Calculated properties

Crystal  Symmetry  System  Method  Remark  Work function [eV]
Pd₈SbTe₂  -  (100)-oriented film, ~7 Å thick, indexed on the ordered crystal's axes, outermost Te replaced by Se  MVS  -  4.74
Ag₃Ga₂  R3̄  (101̄1) surface, film thickness 12.0 Å  MS-PBEl  -  4.23
Mg₃RhCu₂  -  (110)-oriented film, ≈9 Å thick, Mg → Ag substitution at the outermost Mg sites  DFT (PBEsol)  -  4.72
YScPd₄Sn₂  R3̄m  (112̄0) surface, film thickness 11.6 Å  DFT-LDA  -  3.70
Sc₅Sb₄Se  Immm  (010) surface, film thickness 8.6 Å  DFT (PBEsol)  -  3.86
Mg3Y3IrPt2  P-62m  (10-10) surface, 6.3 Å film  r²SCAN+D3(BJ)  -  3.28
K2NiF4-type distrontium ruthenate  -  (001) surface, film thickness 6.3 Å  v2-sregTM  -  2.64
Mg₃Y₂Au₄  P3̄m1  (101̄0) surface, film thickness 8.2 Å  MS0  doubtful: the cells may differ in a second way, such as a distortion that only some of them made, so their differences needn't come from the stated change  3.43
Ba2Y2Bi2S  I4/mmm  (100) surface, 5.2 Å film  HSE06 hybrid DFT  -  2.40
Nb2Ru  P-3m1  (10-10) surface, 15.6 Å film  DFT (PBEsol)  -  4.01
IrRh₂Zn  I4/mmm  (100) surface, film thickness 3.8 Å  DFT-LDA  -  5.28
Nb2VC2  -  (001) film, about 11 Å thick (on the ordered crystal's own axes), with Ta for the outermost V  MS-B86bl  -  2.89
SrMg₂SnSi  I4mm  (100) surface, film thickness 9.2 Å  r2SCAN meta-GGA  -  3.33
PuPt  Cmcm  (001) surface, film thickness 17.0 Å  DFT-LDA  -  3.67
RuNi₃Al₄  P4/mmm  (110) surface, film thickness 10.4 Å  r²SCAN+rVV10  -  4.90
HfZrTi₂As₂  I4mm  (100) surface, film thickness 7.5 Å  HISS  -  3.80